First-principles data

Calculations on trigonal AlGaAs2 (P3m1) (under biaxial strain of -1.6% in the (0001) plane) with GW (G0W0 from PBE) yield a computed E_g^dir of 1.691 eV.
With HSE06@PBE, we obtain for orthorhombic Li3NaH4 (Pmmm) (under biaxial strain of +1.5% in the (100) plane, other dimensions fixed) a computed E_g^dir of 4.498 eV.